First-principles data

At the PBEsol ΔSCF on r²SCAN geometries level, a nearest-neighbor Sn<sub>In</sub>–C<sub>As</sub> pair in CuAu-I ordered InGaAs<sub>2</sub> (In and Ga in alternate (001) planes (the real alloy is mostly random), charge 0, atom: Ga with 1 C at 2.07 Å and 3 As at 2.53 to 2.55 Å, 2.1 Å from the defect) (remark: such values missed their lab check, which had only other elements; one k-point can split like atoms by about 0.3 eV) shows a core-level Ga 2p binding-energy shift (relative to the perfect crystal) of -0.05 eV.

According to LAK on r²SCAN geometries, Zn<sub>2</sub>SnO<sub>4</sub> (P<sub>4122</sub>) with Ti replacing 12.5% of the Sn atoms, i.e. 1.5×10²¹ Ti atoms per cm³ (neutral dopants in a periodic supercell, undoped r2SCAN lattice parameters, without SOC) (remark: not checked against measurements) has a shift on doping of the lowest level into which the valence band edge splits of -0.010 eV, a spectral weight of the lowest level into which the valence band edge splits of 71 %, a shift on doping of the second-lowest level into which the valence band edge splits of 0.057 eV and a spectral weight of the second-lowest level into which the valence band edge splits of 20 %.